* InGaAl4Se6 (space group Cm, no. 8): rev-vdW-DF2 atomic volume 26.0 Å³/atom
* LaRuZn (space group P-62m, no. 189): GGA-PBEsol atomic volume 19.4 Å³/atom
* SrPd2SnP (space group Fmm2, no. 42): PET-MAD-S 1.6 (machine-learned potential) atomic volume 20.8 Å³/atom
* HgMoNiIr (space group I4/mmm, no. 139): PET-OMat-S (machine-learned potential) atomic volume 15.5 Å³/atom
* Ti3Zn2Ga (space group Cmmm): GGA-PBEsol atomic volume 14.9 Å³/atom
* LiInSe2 (space group I41/amd): HISS atomic volume 21.7 Å³/atom
* CaYAgAl (space group F-43m, no. 216): r²SCAN atomic volume 24.5 Å³/atom
* Ti5VGa6 (space group Immm, no. 71): PET-OMat-S (machine-learned potential) atomic volume 15.4 Å³/atom